Q: What does PBEsol give for α-IrV (Cmmm)?
A: The EPC constant λ is 0.228 and the electron mean free path at room temperature is 8.960 nm.

Task: estimate the r2SCAN result for Ag3Ba2P (Pmm2).
Answer: EPC constant λ 0.348 and electron mean free path at room temperature 7.071 nm

Q: What does PBEsol give for MoZr3 (Cmmm) (on the lattice of Ta3Mo)?
A: The EPC constant λ is 1.003 and the electron mean free path at room temperature is 2.359 nm.

Task: estimate the PBEsol result for NbPSbW (Imm2) (on the lattice of NbWAsP).
Answer: EPC constant λ 0.330 and electron mean free path at room temperature 8.709 nm

Task: estimate the PBEsol result for CNTi2 (Cmc21) (remark: doubtful).
Answer: EPC constant λ 1.174 and electron mean free path at room temperature 1.280 nm

Q: What does r2SCAN give for TiW (Fd-3m)?
A: The EPC constant λ is 0.830 and the electron mean free path at room temperature is 2.500 nm.

Q: What does r2SCAN give for CN3Nb2V2 (Amm2)?
A: The EPC constant λ is 0.342 and the electron mean free path at room temperature is 4.455 nm.

Task: estimate the r2SCAN result for Nb3Sb (Pm-3n) (+1.2% biaxial strain in the (110) plane).
Answer: EPC constant λ 0.367 and electron mean free path at room temperature 4.860 nm
Measurements on unstrained Nb3Sb (A-15, Pm-3n) find an electron–phonon coupling constant of 0.3 (average over Fermi surface, heat capacity).

Q: What does PBEsol give for SiY2 (Cmcm) (remark: doubtful)?
A: The EPC constant λ is 0.260 and the electron mean free path at room temperature is 4.637 nm.

Q: What does r2SCAN give for MoZn6 (Fm-3m)?
A: The EPC constant λ is 0.429 and the electron mean free path at room temperature is 12.99 nm.

Q: What does r2SCAN give for Mo3Nb5 (Cmmm) (on the lattice of V5Mo3)?
A: The EPC constant λ is 0.348 and the electron mean free path at room temperature is 14.70 nm.

Task: estimate the r2SCAN result for C2Nb3Si2V (Pm).
Answer: EPC constant λ 0.543 and electron mean free path at room temperature 4.496 nm

Task: estimate the r2SCAN result for N3Sc4 (Pm-3m).
Answer: EPC constant λ 0.264 and electron mean free path at room temperature 4.945 nm

Q: What does PBEsol give for CHfN2Ta2 (Immm)?
A: The EPC constant λ is 1.037 and the electron mean free path at room temperature is 3.369 nm.

Task: estimate the r2SCAN result for InPdTa (Cmcm).
Answer: EPC constant λ 0.305 and electron mean free path at room temperature 7.057 nm

Q: What does r2SCAN give for Ta3Mo5 (C2)?
A: The EPC constant λ is 0.268 and the electron mean free path at room temperature is 15.33 nm.